[r²SCAN ΔSCF on r²SCAN+rVV10 geometries] clean (0001) surface of ruthenium, surface Ru atom (bonded to H and 9 Ru, and to C of the adsorbate; level with the adsorbate-free surface's top heavy atom; one of 5 alike) beside intact adsorbed (2,4-dimethylpentadienyl)(ethylcyclopentadienyl)ruthenium, coverage 0.99 per nm² (remark: its lab check passed, but had no case like this; partly dissociated, with a bond stretched by over 18%): Ru 3d5/2 BE (vs. E_F, one-point calibration to experiment) = 279.76 eV, Ru 3d5/2 binding energy shift relative to the substrate peak = -0.24 eV, Ru 3d5/2 BE shift from the substrate line (initial-state part only) = -0.20 eV, final-state (screening) contribution to the Ru 3d5/2 binding energy shift from the substrate line = -0.04 eV
[RPBE ΔSCF on r²SCAN+rVV10 geometries] bare RuAl(110) surface, surface Ru atom (bonded to H, 6 Al and 4 Ru; 0.1 Å above the adsorbate-free surface's top heavy atom; one of 2 alike) beside reacted BuSH (split into C4H9S (on Ru) and H (on Ru)), coverage 1.00 per nm² (remark: its lab check passed, but had no case like this; its calibration, in a metal, may not carry over; other products may be lower): Ru 3d5/2 BE (vs. E_F, one-point calibration to experiment) = 278.64 eV
[r²SCAN ΔSCF on r²SCAN+rVV10 geometries] bare RuO2(110) surface (remark: its calibration, in a metal, may not carry over): bulk Ru 3d5/2 core-level BE (interior component, zero at the Fermi level, one-line calibration to experiment) = 280.87 eV